Simulation summary

TeS2 in C2 by rSCAN (remark: doubtful: it includes the strain energy of another functional's geometry) -> mixing energy relative to S and Te in the P3121 structure 47.55 meV per atom